DFT results

hydroxylated (001) face of monoclinic-phase HfO2 bearing 7.6 bridging OH groups per square nanometer, C atom (bonded to 3 H and C) of intact adsorbed acetic acid, surface concentration Γ = 0.95 nm⁻²; PBEsol ΔSCF on r2SCAN+rVV10 geometries (remark: not checked against measurements; at best metastable, as a reacted form is lower); BE(C 1s) − BE(C 1s, C bonded to 3 H and C in AcOH gas): -0.48 eV
tetragonal Al3Hf (I4/mmm, No. 139), TiAl3-type (D0_22), 0.2 at.% Al-rich; RPBE + transition-state theory with r2SCAN vibrations (remark: the same calculation in r2SCAN missed its lab check on diffusion in compounds; a lower path may exist); local Arrhenius slope −kB ∂ln D/∂(1/T) at 300 °C for net-transport, non-tracer D of Al within the basal plane: 1.53 eV; common logarithm of the basal-plane net-transport diffusivity (not the tracer value) of aluminum in cm²/s at 100 °C: -23.8; common logarithm of the basal-plane net-transport diffusivity (not the tracer value) of aluminum in cm²/s at 300 °C: -16.6; common logarithm of the basal-plane net-transport diffusivity (not the tracer value) of aluminum in cm²/s at 400 °C: -14.6